[diffusion Monte Carlo on cohesion (with LDA's fixed nodes, against r²SCAN+rVV10)] hexagonal Na1 P1 Rb2 (space group P6_3/mmc): change in cohesive energy on going from DFT to diffusion QMC = -0.10 eV per atom